DFT results

rMS-RPBEl predicts that the (100) surface of CrIr (Pmma) (8.3 Å film) (remark: doubtful: it includes the strain energy of another functional's geometry) has an E_surf of 2.7 J/m².
HSE06 predicts that the (110) surface of Y4TaN5 (I4) (10.5 Å film) has an electronic density of states near the Fermi level (within about 0.2 eV) of 0.337 states/eV per atom.
LDA gives GaInYLa (P4mm) (remark: doubtful: it includes the strain energy of another functional's geometry) a formation enthalpy of -0.6 eV atom⁻¹.
r²SCAN gives Ti5Zr3Si4 (Pm) a volume per atom of 17 A^3/atom.